| crystal | system | functional | remark | onset of the O K-edge absorption (where the cross-section reaches 0.25 Mb) [eV] | centroid of the O K-edge absorption (over 528 to 548 eV) [eV] | peak energy of the O K-edge absorption (1st of 3 peaks) [eV] | peak energy of the O K-edge absorption (2nd of 3 peaks) [eV] | peak energy of the O K-edge absorption (3rd of 3 peaks) [eV] |
|---|---|---|---|---|---|---|---|---|
| amorphous InGaZnO4 | O atom (neighbours Ga at 1.82 Å (which has 4 O), Ga at 1.84 Å (5 O), Zn at 2.10 Å (4 O)), defect-free, quenched sample 2, 1 eV broadening, energy scale calibrated to ZnO's measured peak | LAK with a full core hole on r2SCAN geometries | such values missed their lab check; a learned potential made the glass | 532.45 | 538.42 | 534.6 | 538.1 | 542.0 |